DFT results

[r²SCAN] CuRb3O2 in P21/c, monoclinic, at 300 K: size of cubic forces relative to harmonic forces in per cent for classical thermal motion = 27, percentage of the inverse lifetime of heat-carrying phonons due to four-phonon collisions = 19, percentage contribution of tunneling to thermal conductivity = 38